Computed values

DFT-r2SCAN gives cubic HfNi4Ru (space group F-43m, no. 216) a Hf-site μ_spin magnitude (incl. SOC) of 0.16 Bohr magnetons, a Ni-site μ_spin magnitude (incl. SOC) of 0.51 Bohr magnetons, a Ru-site μ_spin magnitude (incl. SOC) of 0.87 Bohr magnetons and a total spin moment M_spin with spin–orbit coupling (SOC) of 2.35 μB per formula unit.
r2SCAN+rVV10 gives RbK2InI4 (space group P2/m) an electron effective mass of 0.60 m₀.
DFT-r2SCAN gives NaB(OH)4 (space group P212121) a nearest-neighbour H–O distance of 0.97 Å, a nearest-neighbour B–O distance of 1.47 Å and a nearest-neighbour Na–O distance of 2.32 Å.
DFT-r2SCAN gives monoclinic La8FeCo2 (space group C2/m, no. 12) a volume per atom of 31.6 Å^3/atom.
r2SCAN+U predicts that brannerite-type manganese metavanadate has a magnetic moment of 0.56 Bohr magnetons per atom.
DFT-r2SCAN gives tetragonal MgInGa6 (space group P4/mmm, no. 123) an unscreened Drude ħω_p of 9.17 eV, a lowest principal unscreened plasma frequency of 8.78 eV, a lowest volume plasmon energy Ep of 13.16 eV, a negative of the ratio of the real to the imaginary part of the permittivity at 633 nm of 2.7, an absorptance averaged over the solar spectrum in the opaque limit of 9 % and a visible light transmittance of a 10 nm film of 10 %.
DFT-r2SCAN gives rhombohedral BaPdAu2 (space group R-3m, no. 166) an unscreened Drude ħω_p of 5.12 eV, a lowest principal unscreened plasma frequency of 2.53 eV, a lowest volume plasmon energy Ep of 20.09 eV, a negative of the ratio of the real to the imaginary part of the permittivity at 633 nm of 0.14, an absorptance averaged over the solar spectrum in the opaque limit of 48 % and a visible light transmittance of a 10 nm film of 41 %.
r2SCAN+rVV10 gives cubic Ce3GaBr3 (space group Pm-3m, no. 221) an interband part of Im ε(ω) at a photon energy of 3 eV of 3.7 and an interband part of Im ε(ω) at a photon energy of 5 eV of 4.2.
DFT-r2SCAN gives monoclinic BaCaPtO3 (space group C2/m, no. 12) a Pugh's ratio B/G of 2.11, a longitudinal sound velocity vL of 4.89 km/s, a vt of 2.63 km/s, an average acoustic velocity of 2.94 km/s, a characteristic Debye temperature Θ of 351 K and a minimum lattice contribution to the thermal conductivity of 0.91 W m-1 K-1.
DFT-r2SCAN predicts that rhombohedral Mg4Ag2Ga (space group R-3m, no. 166) has an interband part of Im ε(ω) at a photon energy of 0.5 eV of 95, an interband part of Im ε(ω) at a photon energy of 0.75 eV of 73, an interband part of Im ε(ω) at a photon energy of 1 eV of 42, an interband part of Im ε(ω) at a photon energy of 1.25 eV of 28, an interband part of Im ε(ω) at a photon energy of 1.5 eV of 26 and an interband part of Im ε(ω) at a photon energy of 2 eV of 20.
DFT-r2SCAN predicts that tetragonal ZrTiPdAu (space group P4mm, no. 99) has an occupation n_4d per Zr atom of 3.1, a centre of gravity of the occupied Zr 4d states with respect to the Fermi energy of -1.75 eV, an occupation n_3d per Ti atom of 2.8, a centre of gravity of the occupied Ti 3d states with respect to the Fermi energy of -1.38 eV, an occupation n_4d per Pd atom of 9.3 and a centre of gravity of the occupied Pd 4d states with respect to the Fermi energy of -3.22 eV.
r2SCAN+U gives triclinic TlBi2MnO6 (space group P1, no. 1) an E_f of -1.35 eV per atom.